{"formula": "Pd2SiSnSr", "sg": "P4/nmm", "xc": "r2SCAN", "real part of the dielectric constant at a wavelength of 633 nm": -12, "ε″(633 nm)": 11}
{"formula": "MgPdZn2", "sg": "I4/mmm", "xc": "r2SCAN", "real part of the dielectric constant at a wavelength of 633 nm": -6.4, "ε″(633 nm)": 21}
{"formula": "DyRu2SiC", "sg": "Cmcm", "xc": "r2SCAN", "real part of the dielectric constant at a wavelength of 633 nm": 3.4, "ε″(633 nm)": 19}
{"formula": "Rh4Sc2ZnZr", "sg": "R-3m", "xc": "r2SCAN", "real part of the dielectric constant at a wavelength of 633 nm": -1.3, "ε″(633 nm)": 13}
{"formula": "In2LaNi4Y2", "sg": "C2/m", "xc": "r2SCAN", "real part of the dielectric constant at a wavelength of 633 nm": -2.7, "ε″(633 nm)": 18}
{"formula": "IrPt2Rh5", "sg": "I4/mmm", "xc": "r2SCAN", "real part of the dielectric constant at a wavelength of 633 nm": -33, "ε″(633 nm)": 31}
{"formula": "As2AuCa2Cu", "sg": "P-6m2", "xc": "r2SCAN", "real part of the dielectric constant at a wavelength of 633 nm": 25, "ε″(633 nm)": 14}
{"formula": "AsBi3Ga4", "sg": "P-43m", "xc": "r2SCAN+rVV10", "real part of the dielectric constant at a wavelength of 633 nm": 11, "ε″(633 nm)": 12}
{"formula": "Ag6InZn", "sg": "P4/mmm", "xc": "r2SCAN", "real part of the dielectric constant at a wavelength of 633 nm": -20, "ε″(633 nm)": 9.3}
{"formula": "Ga3RhSc2", "sg": "P6_3/mmc", "xc": "r2SCAN", "real part of the dielectric constant at a wavelength of 633 nm": 4.7, "ε″(633 nm)": 22}
{"formula": "Al4GaLa2Pd3", "sg": "P-4m2", "xc": "r2SCAN", "real part of the dielectric constant at a wavelength of 633 nm": -5.8, "ε″(633 nm)": 15}
{"formula": "CoNiPt4", "sg": "P4/mmm", "xc": "r2SCAN", "real part of the dielectric constant at a wavelength of 633 nm": -16, "ε″(633 nm)": 25}
{"formula": "Au8Cu2Zn", "sg": "C2/m", "xc": "r2SCAN", "real part of the dielectric constant at a wavelength of 633 nm": -11, "ε″(633 nm)": 5.6}
{"formula": "ordered Zr0.5Ti0.5Cu", "sg": "Fm-3m", "xc": "r2SCAN", "real part of the dielectric constant at a wavelength of 633 nm": -2.2, "ε″(633 nm)": 9.7}
{"formula": "Ca5Ni2Sb", "sg": "I4/mcm", "xc": "r2SCAN", "real part of the dielectric constant at a wavelength of 633 nm": 1.2, "ε″(633 nm)": 12}
{"formula": "B2Mo3", "sg": "Immm", "xc": "r2SCAN", "real part of the dielectric constant at a wavelength of 633 nm": 1.0, "ε″(633 nm)": 24}